We ran r2SCAN+SOC on the point defect In_Si in TiNb2Si2 in #127 (substitution level 1/12) and found that its energy of substitution is 2.63 eV.
When the point defect S_Br in Pb2As3O6Br in #11 (substitution level 1/4) is calculated with r2SCAN, the net spin magnetization integrated over the cell is 1 Bohr magnetons and the max. atomic spin moment ms is 0.599 Bohr magnetons.
We ran r2SCAN on the (110) surface plane of V4MnAl in #123 (4.2 Å thick) and found that its mean nearest-neighbour (NN) spacing is 2.363 Å, its film thickness measured between the outermost atomic centers is 3.241 Å and its min. internuclear distance is 2.261 Å.
When Pb2Bi2AsPO10 in P1 is calculated with PBEsol, the formation energy per atom is -1.59 eV/atom.
We ran r2SCAN on the point defect Hg_Ga (site 2 of 6) in a sheet of Ga6Te5Se (substitution level 1/18) and found that its net spin magnetization integrated over the cell is 1 Bohr magnetons and its max. atomic spin moment ms is 0.127 Bohr magnetons.
We ran HISS on the (110) surface plane of Y3NbRu4 in #123 (6.9 Å thick) and found that its calculated VBM–CBM gap is 0.00 eV.
We ran PBEsol on BaSr2Au6 in #191 and found that its elastic modulus C44 is 23.41 GPa, its νH is 0.344, its longitudinal sound speed in the polycrystalline material is 2.792 km s⁻¹, its isotropic aggregate VS is 1.360 km s⁻¹ and its Debye temperature derived from elastic moduli is 154.9 K.
We ran r2SCAN+rVV10 on the (100) surface plane of TiNi5Cu2 in #139 (3.6 Å thick) and found that its surface energy is 2.62 J/m^2.